* cubic ZnNb₃ (Pm3̄n), gallium incorporated on the zinc sublattice, 1 in 8: HSE06 density of states within about 0.4 eV of the Fermi level 0.945 states/eV per atom
* monoclinic manganese gallate(110) surface (C2/m), 14.3 Å film: LDA (remark: not the ground state; doubtful: it includes the strain energy of another functional's geometry) surface energy 1.17 J/m2
* orthorhombic Pd₁₃Fe₃ (Amm2), neutral missing palladium atom (site 4 of 7), 32-atom cell, Pd-rich: r²SCAN formation energy 1.38 eV
* trigonal ZrHf₃SSe₇ (P3m1), antimony incorporated on the selenium sublattice (site 7 of 7), 1 in 21: r²SCAN+rVV10+SOC (remark: doubtful: it includes the strain energy of another functional's geometry) substitution energy 2.87 eV
* tetragonal ZnRh₃Cr₂ (P4/mmm): HSE06 net magnetic moment 1.00 μB/atom
* trigonal PtSrBa (P3m1): HSE06 theoretical band gap 0.00 eV
* trigonal Co₇Rh₄Ru₃ (P3m1): MACE-MPA-0 (machine-learned potential) formation energy 0.09 eV/atom
* orthorhombic BiMoO₄(010) surface (Pnc2), 8.1 Å film: HSE06 (remark: doubtful: this k-mesh is coarse for a metal) electron affinity 3.92 eV
* trigonal Cd₅MgS₂Te₄ (P3m1), antimony incorporated on the tellurium sublattice (site 3 of 4), 1 in 12: BEEF-vdW (remark: doubtful: the moment doesn't fit the electron count, so bands are partly filled on this k-mesh) net spin moment of the cell 0.549 μB, largest spin moment on one atom 0.098 μB
* RbY2TlS4 (P-6m2), (11-20) surface, 10.0 Å film: HSE06 electron affinity 1.68 eV
* TlHgGaF6 (P312): r²SCAN+rVV10+SOC formation energy -2.24 eV/atom
* hexagonal CuLuSi (P6₃/mmc), lanthanum incorporated on the lutetium sublattice, 1 in 8: SOGGA density of states within about 0.4 eV of the Fermi level 0.418 states/eV per atom
* tetragonal Al₂Zn₂Y (I4/mmm): PET-MAD-S 1.6 (machine-learned potential) shear modulus (Hill average) 51.25 GPa, Young's modulus (Hill average) 127.7 GPa, elastic constant C11 151.7 GPa, elastic constant C12 41.20 GPa, elastic constant C13 61.34 GPa, elastic constant C33 122.1 GPa
* Cu3PSe4 (Pmn21), Mn substituting for Cu (site 2 of 2), 1 in 12: BLYP net spin moment of the cell 4.074 μB, largest spin moment on one atom 4.157 μB
* tetragonal In₄NPAs₂ (P4̄2m), silicon incorporated on the arsenic sublattice, 1 in 8: r²SCAN lattice constant a 5.748 Å, lattice constant c 5.821 Å, mean distance from the doped site to its 4 nearest neighbours 2.575 Å, change in volume per atom -0.122 %
* tetragonal MnLiNaI₄ (I4̄): PBE0-1/3 bulk modulus 7 GPa
* tetragonal tristrontium silicate (I4/mcm), lanthanum incorporated on the strontium sublattice (10-fold site), 1 in 12: HSE06 (remark: doubtful: the moment doesn't fit the electron count, so bands are partly filled on this k-mesh) theoretical widest gap near the Fermi level 5.500 eV, theoretical gap between filled and empty levels 0.000 eV, net spin moment of the cell 0.751 μB, largest spin moment on one atom 0.161 μB
* YRh2Sn (I4/mmm), (100) surface, 6.7 Å film: HSE06 theoretical band gap 0.00 eV
* cubic copper chromite (Fd3̄m), neutral missing copper atom, 28-atom cell, from the pure elements: r²SCAN (remark: doubtful) formation energy 1.60 eV
* CdZnS2 (P3m1), neutral Cd vacancy (site 3 of 3), 36-atom cell: PBEsol mean outward shift of the defect site's first shell of neighbours -0.208 Å, largest shift of a host atom 0.247 Å
* cubic Ti₄N (Pm3̄m), neutral missing titanium atom (12-fold site), 35-atom cell, N-rich: r²SCAN+D3(BJ)-ATM formation energy 1.43 eV
* Y5SnSe4 (I4/m), (100) surface, 4.6 Å film: HSE06 (remark: doubtful: it includes the strain energy of another functional's geometry) surface energy 0.84 J/m2
* tetragonal InNa₄Br₅ (I4/m): HSE06 formation energy -1.53 eV/atom
* tetragonal Ni₃Pt₂Fe₃Mn₂(110) surface (P4mm), 7.3 Å film: PBEsol (remark: not the ground state) density of states within about 0.2 eV of the Fermi level 0.988 states/eV per atom, spin polarisation near the Fermi level -41.79 %, largest spin moment on one atom 4.134 μB
* Ca2Rh (Fm-3m), (111) surface, 7.9 Å film: r²SCAN mean distance to the nearest neighbour 2.959 Å, distance between the film's outermost nuclei 6.056 Å, shortest distance between two atoms 2.941 Å
* tetragonal In₂Ni₆C (P4/mmm), neutral nitrogen interstitial, 36-atom cell: r²SCAN+rVV10 (remark: doubtful: the cell's symmetry or starting geometry may have kept it from a lower structure) density of states within about 0.4 eV of the Fermi level 0.592 states/eV per atom
* tetragonal Ni₂DyGe₂ (I4/mmm): PBEsol+SOC net magnetic moment 0.95 μB/atom
* rock-salt cadmium selenide, antimony incorporated on the selenium sublattice, 1 in 27: r²SCAN lattice constant a 5.701 Å, mean distance from the doped site to its 6 nearest neighbours 2.933 Å, change in volume per atom 0.802 %
* monoclinic Ga₈Te₃Se₅ (Pm), chlorine incorporated on the tellurium sublattice (site 1 of 3), 1 in 6: HSE06+D3(BJ) theoretical gap between filled and empty levels 0.000 eV
* tetragonal Ni₃PtFe₃ (I4mm): PBEsol (remark: doubtful: it relaxed to a cell whose proportions differ from the given one's by over 8%; without LO-TO splitting) highest zone-center phonon frequency 302 cm-1
* tetragonal Au₄HfMg₃(110) surface (P4/mmm), 9.1 Å film: r²SCAN mean distance to the nearest neighbour 2.806 Å, distance between the film's outermost nuclei 7.093 Å, shortest distance between two atoms 2.744 Å
* cubic Zn₂ZrSc(110) surface (Fm3̄m), 4.7 Å film: r²SCAN mean distance to the nearest neighbour 2.729 Å, distance between the film's outermost nuclei 3.110 Å, shortest distance between two atoms 2.577 Å